Computed values

Se (Pbam), at 1 GPa | LAK (remark: doubtful: it includes the strain energy of another functional's geometry) | enthalpy relative to the C2/m phase -121.1 meV atom⁻¹